DFT results

Within r²SCAN, Cu2 F1 Nb7 O20 Tc1 (Cm, #8) is found to have a volume of 11 Å³ per atom.

CaHfS3 (calcium hafnium sulfide) (Pnma, #62) was studied in r2SCAN+rVV10, where its volume equals 22 Å³ per atom.

Within r2SCAN+U, Mn2TiO5 (manganese titanium oxide) (Cmcm, #63) is found to have a volume of 12 Å³ per atom.

Ge1 Na2 O24 P6 Sb2 Sr1 (C2/c, #15) was studied in r²SCAN, where its volume equals 13 Å³ per atom.

As22 Sb1 Si24 Te1 V24 (Cm, #8) was studied in r²SCAN, where its volume equals 14 Å³ per atom.

La16In15IrO48 (lanthanum indium iridium oxide) (P-1, #2) was studied in r2SCANh, where its volume equals 14 Å³ per atom.

Within r²SCAN, As10 Cs6 Cu2 Ni3 Ta3 Zn2 (P-4m2, #115) is found to have a volume of 27 Å³ per atom.